Simulation summary

When a (111)-oriented AuAs2P surface (I-42d, no. 122) is calculated with r2SCAN+rVV10, the E_surf is 0.48 J m-2.
We ran r²SCAN on the (0001) surface of Fe3Ni (P63/mmc) and found that its E_surf is 2.18 J m-2.
We ran r2SCAN+rVV10 on a (111)-oriented Cs2Ba3Bi4 surface (Pnma, no. 62) (remark: may be polar) and found that its E_surf is 0.51 J m-2.
When a (332)-oriented Hf3WN6 surface (Ia-3, no. 206) is calculated with r²SCAN, the E_surf is 1.44 J m-2.
When a (211)-oriented KCuNiF6 surface (P4/nmm, no. 129) is calculated with r2SCAN+U, the E_surf is 0.73 J m-2.
We ran r²SCAN on the (0001) surface of CaMg2P2 (P-3m1) and found that its E_surf is 0.77 J m-2.
We ran r²SCAN on a (110)-oriented Ag2SeO3 surface (P2_1/c, no. 14) and found that its E_surf is 0.35 J m-2.
When a (001)-oriented FeF3 surface (P2_1/m, no. 11) is calculated with r2SCAN+U, the E_surf is 0.51 J m-2.
We ran r²SCAN on the (010) surface of ScW2CoB3 (Cmcm) and found that its E_surf is 3.01 J m-2.
We ran r²SCAN on the (01-12) surface of GeV2S4 (P-3m1) (remark: may be polar) and found that its E_surf is 0.66 J m-2.
When the (100) surface of Ga2O3 (Im-3m) is calculated with r²SCAN (remark: may be polar), the E_surf is 0.66 J m-2.
We ran r²SCAN on the (01-18) surface of Ta4Mo2C5 (R-3m) and found that its E_surf is 2.11 J m-2.
We ran r2SCAN+rVV10 on a (001)-oriented GaSe surface (P2_1/c, no. 14) and found that its E_surf is 0.50 J m-2.
We ran r²SCAN on the (150) surface of BaCdAs2 (Imm2) and found that its E_surf is 0.46 J m-2.
We ran r2SCAN+rVV10 on a (123)-oriented LiTlBr4 surface (I-4, no. 82) and found that its E_surf is 0.22 J m-2.
When the (40-1) surface of In2GeSe4 (C2/m) is calculated with r2SCAN+rVV10, the E_surf is 0.36 J m-2.